Computed values

clean (0001)-oriented α-Al2O3 surface, surface Al atom (bonded to 5 O; 0.7 Å below the adsorbate-free surface's top heavy atom) beside reacted AlEt3 (split into C2H5Al (on O) and 2 × C2H5 (on Al)), coverage 0.73 per nm²
functional: PBEsol ΔSCF on r2SCAN+rVV10 geometries
remark: its lab check passed, but had no case like this; its calibration, in a metal, may not carry over; other products may be lower
core-level Al 2p3/2 binding energy (from the vacuum level of the adsorbate-free surface, calibrated to one measured line): 78.48 eV